Crystal, Space group, System, Functional, Remark, Result
Ru2Si, Pnma, -, r²SCAN, -, density of states within about 0.4 eV of the Fermi energy 0.745 states/eV per atom
Mg2RhAu, "P4/mmm, #123", -, PBEsol, -, density of states within about 0.4 eV of the Fermi energy 0.288 states/eV per atom
Th5Pb4, P63/mcm, "Sn substituting for Pb (8-fold site), 1 in 16", HSE06, -, density of states within about 0.4 eV of the Fermi energy 0.600 states/eV per atom
Sr2PdCu3Sn4, "C222, #21", -, PBEsol, -, density of states within about 0.4 eV of the Fermi energy 0.446 states/eV per atom
Ni3AuC, Pm-3m, "Cu substituting for Au, 1 in 8", PBEsol, -, density of states within about 0.4 eV of the Fermi energy 0.858 states/eV per atom; maximum local spin moment 0.000 Bohr magnetons
Zr2PtPdCu2In2, "P-4m2, #115", "neutral In_Pd, 32 atoms per supercell", r2SCAN+SOC, -, density of states within about 0.4 eV of the Fermi energy 0.293 states/eV per atom
Ge4C, P-1, "As substituting for Ge (site 4 of 4), 1 in 24", HSE06, -, density of states within about 0.4 eV of the Fermi energy 0.095 states/eV per atom
Rh3Pt, Pm-3m, "neutral Pt vacancy, 32-atom cell", r²SCAN, -, density of states within about 0.4 eV of the Fermi energy 1.457 states/eV per atom
Mn6N, C2/m, "neutral C interstitial, 28-atom cell", LDA, -, density of states within about 0.4 eV of the Fermi energy 1.178 states/eV per atom
V4AlSe8, "F-43m, #216", "Mo_V, substitution level 1/8", r²SCAN, "doubtful: the cells may be in different spin or electronic states, so their differences needn't come from the stated change", density of states within about 0.4 eV of the Fermi energy 0.229 states/eV per atom; near-E_F spin polarization 33.06 %; M_tot per cell 10.93 Bohr magnetons; maximum local spin moment 1.840 Bohr magnetons
LaAuGa2Al4, P4/mmm, "Cd substituting for Ga, 1 in 8", r2SCAN+SOC, -, density of states within about 0.4 eV of the Fermi energy 0.216 states/eV per atom
ordered Na0.5Li0.5PoSeS, "F222, #22", -, HSE06, -, density of states within about 0.4 eV of the Fermi energy 0.172 states/eV per atom